Computed values

Formula  Symmetry  Case  Method  Remark  Result
tetragonal V₂MoAu  P4/mmm  -  WC  -  DOS within ~0.2 eV of E_F 1.129 states/eV per atom; Fermi-surface average of v_F 2.651 10⁵ m/s
tetragonal MgNi₄As₂  P4₂/mnm  (001) surface, film 3.7 angstroms in thickness  PBEsol  -  vacuum work function 4.55 eV
orthorhombic HgPbSn₄TeSSe₄  Cmmm  -  r2SCAN-L  doubtful: it includes the strain energy of another functional's geometry  formation energy per atom -0.36 eV/atom
LiCu2Si  Fm-3m  (110) surface, 8.0 Å film  PBEsol+D3(BJ)  -  theoretical energy band gap 0.00 eV
tetragonal Nb₅Se₄  I4/m  point defect As_Nb (12-fold site), site fraction 1/15  HSE06  -  ΔE_sub 1.14 eV
tetragonal Nb₃Te₂  I4/mmm  -  rev-vdW-DF2  -  volume per atom 22.3 Å3/atom
orthorhombic InGa₂As₃  Pmm2  point defect Be_Ga (site 1 of 3), site fraction 1/8  r2SCAN  -  lattice parameter along the a axis 4.065 Å; unit-cell parameter b 12.17 Å; c lattice constant 5.822 Å; ⟨d⟩ from the doped site to its 4 NNs 2.309 Å; volume change per atom -2.312 %
TaNb2Ge2  P4/mbm  Al substituting for Ge, 1 in 12  PBEsol  -  ΔE_sub 0.21 eV